{"formula": "TaRe", "sg": "No. 129", "xc": "GGA-PBE", "(ρλ)_ab [10⁻¹⁶ Ω m²]": 9.735, "ρλ along the c-axis [10⁻¹⁶ Ω m²]": 14.05}
{"formula": "Ag2Nb3S6Te", "sg": "No. 38", "case": "-1.5% equibiaxial strain in (001)", "xc": "GGA-PBEsol", "theoretical energy band gap [eV]": 0.00}
{"formula": "Nb3WIr4Si4", "sg": "No. 6", "xc": "MACE-MPA-0 (machine-learned potential)", "VRH shear modulus G [GPa]": 113.9, "Young's modulus (Voigt–Reuss–Hill average) [GPa]": 299.7, "Poisson's ratio (Voigt–Reuss–Hill average)": 0.316, "polycrystalline longitudinal elastic wave velocity vl [km/s]": 5.786, "transverse sound velocity vt of the polycrystalline aggregate [km/s]": 3.002, "Debye temperature from elastic wave velocities [K]": 408.2}
{"formula": "MgCdCr4Se8", "sg": "No. 216", "case": "↑↓↑↓ spin stacking of (001) planes", "xc": "PBEsol+U", "remark": "doubtful: it includes the strain energy of another functional's geometry", "ΔE vs. ferromagnetic start [meV per Cr atom]": 63.52}
{"formula": "TiGeSi", "sg": "No. 15", "xc": "PET-MAD-S 1.6 (machine-learned potential)", "volume [Å³/atom]": 14.8}
{"formula": "CdHgTe2", "sg": "No. 115", "case": "at 4 GPa", "xc": "r²SCAN", "volume [Å³/atom]": 32.6}
{"formula": "Ba2SbVO6", "sg": "No. 123", "case": "↑↓↑↓ spin stacking of (110) planes", "xc": "GGA-PBE", "calculated density [g/cm³]": 6.350, "⟨dNN⟩ [Å]": 2.168}
{"formula": "MoSnS4", "sg": "No. 65", "xc": "GGA-PBEsol", "volume [Å³/atom]": 20.8}
{"formula": "GeSnS2Se2", "case": "free-standing 2D crystal", "xc": "GGA-PBEsol", "CBM depth below vacuum [eV]": 5.57}
{"formula": "CdHgBr4", "sg": "No. 115", "xc": "DFT-LDA", "harmonic mean of the directional hole effective masses [mₑ]": 0.573, "VRH shear modulus G [GPa]": 5.72, "Young's modulus (Voigt–Reuss–Hill average) [GPa]": 15.68, "elastic stiffness c11 [GPa]": 38.10, "elastic stiffness c12 [GPa]": 10.68}
{"formula": "Mg3ZnF8", "sg": "No. 65", "xc": "GGA-PBEsol", "a [Å]": 6.569, "cell length b [Å]": 6.587, "lattice parameter c [Å]": 6.152, "calculated density [g/cm³]": 3.622, "⟨dNN⟩ [Å]": 1.991}
{"formula": "TaAg3", "sg": "No. 221", "case": "with the lattice vectors of TaIr3", "xc": "PET-MAD-S 1.6 (machine-learned potential)", "remark": "without LO-TO splitting", "highest-frequency Γ mode without LO–TO splitting [cm-1]": 236}
{"formula": "IrCo3", "sg": "No. 221", "case": "with the lattice vectors of TaCo3", "xc": "AM05", "N(E) within ~0.2 eV of EF [states/eV per atom]": 1.605, "near-EF spin polarization [%]": -12.47, "largest single-site spin moment (m_max) [μB]": 1.335}
{"formula": "Hf3Zr2N5", "sg": "No. 166", "case": "uniaxially strained by -1% along [1-100]", "xc": "GGA-PBEsol", "N(E) within ~0.2 eV of EF [states/eV per atom]": 0.323, "ΔE vs. the undeformed cell [meV per atom]": 1.292, "axial stress under uniaxial loading (tensile positive) [GPa]": -3.588}
{"formula": "KLiNb2O6", "sg": "No. 155", "xc": "GGA-PBEsol", "heat of formation [eV per atom]": -2.59}
{"formula": "FeNi2Se4", "sg": "No. 227", "case": "with the lattice vectors of FeNi2S4", "xc": "DFT-LDA", "N(E) within ~0.4 eV of EF [states/eV per atom]": 0.404}